DFT results

[MACE-MPA-0 (machine-learned potential)] InGa3P2Sb2 in Cmm2, on the lattice of InAl3P2Sb2: Voigt–Reuss–Hill shear modulus = 27.50 GPa, E_VRH = 71.66 GPa, polycrystalline Poisson's ratio ν (Hill average) = 0.303, longitudinal wave velocity of the polycrystalline aggregate = 4.413 km/s, aggregate shear-wave velocity VS = 2.346 km/s, θD from elastic constants = 262.9 K
[GGA-PBEsol] Al₂Ga₂InP₅ in I4̄m2, biaxially strained by -1.5% in the (001) plane: strain-induced change in total energy = 3.871 meV atom⁻¹, mean in-plane stress σ∥ (positive = tensile) = -1.924 GPa
[GGA-PBEsol] ZnHgPb₂Se₄ in Pm: formation energy from the elements = -0.35 eV per atom
[r²SCAN] NiPt₂Fe₃ in C2/m: net magnetization = 1.75 μB/atom
[GGA-PBEsol] Hf₂S₃Se, free-standing 2D crystal: calculated bandgap energy = 0.74 eV
[rigid-ion Morse (force field)] tristrontium aluminate in I4/mmm, biaxially strained by -1.2% in the (100) plane: atomic volume = 13.0 Å³/atom
[GGA-PBEsol] Sn₂MoHfS₈ in C2/m: atomic volume = 22.3 Å³/atom
[PET-OMat-S (machine-learned potential)] Cu₇Rh₃ in Cm: formation energy from the elements = 0.05 eV per atom
[HSE] PuNTe in P4/nmm, biaxially strained by +3% in the (001) plane: calculated bandgap energy = 0.00 eV
[r²SCAN] PtSn4-type Sn₄Ir, biaxially strained by -1.2% in the (010) plane (remark: doubtful): N(E) within ~0.2 eV of EF = 0.327 states/eV per atom
[GGA-PBEsol] BaSrNi2Sn2 in Cm, +1.5% biaxial strain in the (001) plane, other dimensions held: N(E) within ~0.2 eV of EF = 0.572 states/eV per atom, strain-induced change in total energy = 3.825 meV atom⁻¹, mean in-plane stress σ∥ (positive = tensile) = 1.641 GPa
[HSE] Cs2SCl2Br4 in I4/mmm: formation energy from the elements = -0.94 eV per atom
[HSE] Mg3La2LuN3O3 in C2/m: calculated bandgap energy = 1.85 eV
[GGA-PBEsol] Al5MoRh4 in P4/mmm (remark: without LO-TO splitting): highest optical phonon frequency at Γ = 407 1/cm
[GGA-PBEsol] pre-perovskite PbTiO3 in I4/m, at 5 GPa: effective mass of electrons = 1.02 m0
[EAM (force field)] AlAgCoTi in I4̄m2: lowest zone-center optical phonon frequency (negative if imaginary) = 139.8 1/cm